Q: What does DFT-PBEsol give for TaIr in Cmcm?
A: The bulk modulus is 282 GPa.

Q: What does SCAN give for PbZn3Se4 in R3m?
A: The harmonic mean of the directional hole effective masses is 0.542 m_0.

Task: estimate the DFT-HSE06 result for SrZnCdF6 in P312 (biaxial ε∥ = +1%, (0001) plane).
Answer: computed Eg^dir 6.703 eV, energy relative to the unstrained structure 0.838 meV/atom and avg. in-plane stress (+ = tension) 0.861 GPa

Task: estimate the DFT-r2SCAN result for SnGe5C2 in R3m (biaxial ε∥ = -0.75%, (0001) plane).
Answer: atomic volume 18.5 Å3/atom

Q: What does TASK give for CsNaS in P63/mmc (remark: doubtful)?
A: The harmonic mean of the directional hole effective masses is 1.185 m_0.

Task: estimate the DFT-r2SCAN result for CuGaAl in P4/nmm.
Answer: cell length a 4.093 Å, cell length c 5.629 Å, theoretical density 5.644 g cm⁻³ and average nearest-neighbor distance 2.481 Å

Q: What does DFT-PBEsol give for RbSnSb in P3m1?
A: The atomic volume is 37.7 Å3/atom.

Task: estimate the DFT-HSE06 result for MgVO3 in Cmcm.
Answer: largest single-site spin moment (m_max) 0.784 μ_B

Task: estimate the MACE-MPA-0 (machine-learned potential) result for Cd5SnS5Te in P3m1 (cell parameters taken from Pb5SnS5Te).
Answer: lowest optical phonon frequency at Γ (imaginary shown as negative) -31.94 1/cm

Q: What does PET-OMAD-S (machine-learned potential) give for ScY2AlN4 in P2/m?
A: The bulk modulus is 179 GPa.

Task: estimate the WC result for Ti6CSb2 in P-62m.
Answer: mean density of states in a window of roughly ±0.2 eV centred on EF 0.980 states/eV per atom

Task: estimate the HSE06+D3(BJ) result for Sn3S5Se in P3m1.
Answer: computed band gap Eg 0.61 eV

Task: estimate the PET-OMat-S (machine-learned potential) result for Hf2ZrInC in P4/mmm.
Answer: elastic stiffness constant C44 56.60 GPa, ν_VRH 0.287, aggregate compressional wave velocity VP 4.714 km s⁻¹, transverse wave speed cT in a polycrystalline solid 2.578 km s⁻¹ and θD from the mean sound velocity 322.5 K

Q: What does HSEsol give for TiTa3Si2 in Fmm2 (+1.5% biaxial strain in the (001) plane)?
A: The computed band gap Eg is 0.00 eV.

Task: estimate the r2SCAN+D3(BJ) result for Cs3KH4O4 in P1 (remark: doubtful: it includes the strain energy of another functional's geometry).
Answer: excess enthalpy over a mechanical mixture of Cmc21 KHO and Cmc21 CsHO 17.71 meV/atom

Task: estimate the HSE12 result for Ta3NbCo4Ge4 in P-43m.
Answer: computed band gap Eg 1.96 eV